{"formula": "amorphous HfO2 bearing 6.7 fluorine atoms per square nanometer", "case": "N atom (bonded to 2 C and Hf; one of 2 alike) of intact adsorbed Hf(NMe2)4, 0.84 nm⁻² coverage", "xc": "HSE06 ΔSCF on r2SCAN+rVV10 geometries", "remark": "not checked against measurements; one small patch, and a learned potential made the glass; the surface is metastable, as it has a lower form", "N 1s CLS vs. the N site with one Hf and 2 C as bonded neighbours in gas-phase TDMAHf [eV]": 0.81}
{"formula": "SiO2 on the polar faces of GaN", "case": "N atom (bonded to 1 Si at 1.68 Å and 3 Ga at 1.98 to 2.04 Å; bonded to the added Si; 1.5 Å into the GaN from the interface at the Ga face (0001) of GaN) at a Ga dangling bond (backed by three N) with Si in place of the Ga (charge +2; 1.3 Å into the GaN from the interface at the Ga face (0001) of GaN) in a stack", "xc": "PBEsol ΔSCF on HSE06 geometries", "remark": "atoms' shifts narrowly missed their lab check; one small model of the interface", "N 1s CLS vs. the mean BE in the defect-free GaN interior [eV]": 1.37, "initial-state contribution to the N 1s core-level shift relative to the mean line position inside defect-free GaN [eV]": 1.12, "contribution of final-state effects to the nitrogen 1s XPS peak shift from the mean position inside the GaN without the defect [eV]": 0.25}